DFT results

formula & case & functional & result \\
\hline
bare Cu(110) slab & H2 adsorbed, 1.08 nm² periodic slab model & r²SCAN+rVV10 & closest H···Cu contact, H of the molecule to Cu of the surface 1.76 Å; adsorption-induced strain of the molecule's most stretched H–H bond 7 %; sum of the Bader net atomic charges over the adsorbed molecule -0.01 e \\
Cu$_2$O(100) with bridging OH at an areal density of 5.6/nm², standing in for copper's native oxide & H2 adsorbed, 1.43 nm² periodic slab model & r²SCAN+rVV10 & closest H···Cu contact, H of the molecule to Cu of the surface 3.04 Å; sum of the Bader net atomic charges over the adsorbed molecule -0.01 e \\